## Cl (#64), at a pressure of 6 GPa
r2SCAN+D3(BJ) results
lowest q = 0 optical phonon frequency ν_opt (minus sign if imaginary): 74.33 cm-1

## ZnInGeN3 (Cc)
PET-OMAD-S (machine-learned potential) results
lowest q = 0 optical phonon frequency ν_opt (minus sign if imaginary): 102.9 cm-1

## Cr-Al-Ga compound Cr3Al2Ga2 (#65)
PET-OMat-S (machine-learned potential) results
lowest q = 0 optical phonon frequency ν_opt (minus sign if imaginary): 57.44 cm-1

## As1 P1 Zn1 (#24)
PET-OMat-S (machine-learned potential) results
lowest q = 0 optical phonon frequency ν_opt (minus sign if imaginary): 74.43 cm-1

## C4 P1 V4 W1 (#166)
PET-MAD-S 1.6 (machine-learned potential) results
lowest q = 0 optical phonon frequency ν_opt (minus sign if imaginary): 68.71 cm-1

## Mn4Co2GaSi (P-4m2)
PET-OMat-S (machine-learned potential) results
lowest q = 0 optical phonon frequency ν_opt (minus sign if imaginary): 147.6 cm-1

## C8H7BrO2Ru (P-1), at 6 GPa
rVV10 results
remark: doubtful: the cell isn't fully relaxed
lowest q = 0 optical phonon frequency ν_opt (minus sign if imaginary): 58.81 cm-1

## BeCo2Si (P4/mmm)
DFT-HSE06 results
lowest q = 0 optical phonon frequency ν_opt (minus sign if imaginary): 208.2 cm-1

## C15 ZrCo2 (#227), +1.5% biaxial strain parallel to (001), zero out-of-plane strain
EAM (force field) results
lowest q = 0 optical phonon frequency ν_opt (minus sign if imaginary): 96.89 cm-1

## W-Mo-Ru compound WMo2Ru3 (#187)
SevenNet-0 (machine-learned potential) results
lowest q = 0 optical phonon frequency ν_opt (minus sign if imaginary): 27.50 cm-1

## Pd-Cu-Sn compound Pd2CuSn (#123)
DFT-HSE06 results
lowest q = 0 optical phonon frequency ν_opt (minus sign if imaginary): 101.3 cm-1

## ordered TiCoCuIn0.5Al0.5 (#115)
SevenNet-l3i5 (machine-learned potential) results
lowest q = 0 optical phonon frequency ν_opt (minus sign if imaginary): 45.28 cm-1